According to r2SCAN on r2SCAN+rVV10 geometries, a Cl atom (bonded to 3 Ru of the surface) of reacted SiHCl3 (split into Cl2Si (on O and Ru), H (on Ru) and Cl (on Ru)) on Ru(0001) with one hcp-bound O atom per four top-layer Ru atoms (2×2 periodicity) (0.99 nm⁻² coverage) (remark: other products may be lower) has a net Bader charge of the chlorine atom in the ground state of -0.42 e, a final-state Bader charge of Cl, including the core-hole charge of 0.00 e and a change in adsorbate Bader electron population from the ground state to the core-hole state (overestimates electron transfer) of 0.64.
According to rev-vdW-DF2, iPrOH adsorbed on bare θ-TaN(0001), ending in Ta (molecularly adsorbed at 1.12 per nm²) (remark: the surface is metastable, as it has a lower form; at best metastable, as a reacted form is lower in r2SCAN+rVV10) has a shortest adsorbate–surface O–Ta distance of 2.18 Å.
At the r2SCAN with HSE06 band edges level, interstitial C in rhombohedral BaTiO3 (space group R3m) (remark: a lower state may be missing; the host's gap is unsure) shows an E(4+/2+) - E$_{VBM}$ of 2.61 eV, an E$_{CBM}$ - E(4+/2+) of 1.35 eV, an E(2+/1-) - E$_{VBM}$ of 3.09 eV, an E$_{CBM}$ - E(2+/1-) of 0.87 eV, an E(1-/2-) - E$_{VBM}$ of 3.44 eV and an E$_{CBM}$ - E(1-/2-) of 0.52 eV.
At the r2SCAN on r2SCAN+rVV10 geometries level, a free-standing (001) slab of polar orthorhombic (Pca21) HfO$_2$ with 4 cation layers (polar c axis, in-plane lattice parameters relaxed, as-cut surface areas, clean surfaces, faces labeled by the as-cut polarization) (remark: not checked against measurements) shows a ΔE$_{bulk}$ of the parent phase relative to the m-phase (P21/c) of 61.7 meV per cation.